formula & space group & method & calculated direct gap Eg^dir [eV] \\
\hline
NaBaI3 & P21/c & DFT-HSE06 & 4.67 \\